{"formula": "Bi2CsCuS4", "sg": "Cmcm, No. 63", "xc": "PET-OMat-S (machine-learned potential)", "ΔHf [eV/atom]": -0.54}
{"formula": "Eu2O2S", "sg": "P-3m1, No. 164", "xc": "r2SCAN meta-GGA", "density of states within about 0.4 eV of the Fermi energy [states/eV per atom]": 0.703, "spin polarization around the Fermi energy [%]": 98.20, "maximum spin magnetic moment on a single atom [μB]": 6.101}
{"formula": "Mo2Si4TaTi", "sg": "Pmm2, No. 25", "case": "Va_Si⁰ center (next to 2 Mo, 6 Si, 2 Ta and 2 Ti), 32-atom cell, from the pure elements", "xc": "BLYP", "remark": "doubtful: it includes the strain energy of another functional's geometry", "E_f [eV]": 0.65}
{"formula": "InLa4Zn2(10-11) slab", "sg": "R-3m, No. 166", "case": "8.9 Å film", "xc": "r2SCAN meta-GGA", "density of states within about 0.2 eV of the Fermi energy [states/eV per atom]": 0.849}